Computed values

* Li₃TbTl₄ (Im3̄m, #229): r2SCAN meta-GGA enthalpy of formation -0.33 eV atom⁻¹
* La₂NiIrSi₂ (Imm2, #44): DFT (PBEsol) enthalpy of formation -0.82 eV atom⁻¹
* wurtzite-stannite Cu₂CdGeS₄: r2SCAN+rVV10 enthalpy of formation -0.52 eV atom⁻¹
* MgGa (Pm3̄m, #221): r2SCAN meta-GGA enthalpy of formation -0.11 eV atom⁻¹ [expt.: MgGa (I41/a): formation enthalpy = -21.07 kJ/mol (derived from measured fusion and liquid mixing enthalpies, fusion and mixing calorimetry)]
* Li₂ZnTeSe (R3m, #160): r2SCAN meta-GGA enthalpy of formation -1.06 eV atom⁻¹
* LaPS₄ (P2₁/c, #14): r2SCAN+rVV10 enthalpy of formation -1.27 eV atom⁻¹
* LiI₃ (P6̄2m, #189): r2SCAN+D4 enthalpy of formation -0.58 eV atom⁻¹
* LaLuBi₂O₆ (R3, #146): r2SCAN+D4 enthalpy of formation -2.52 eV atom⁻¹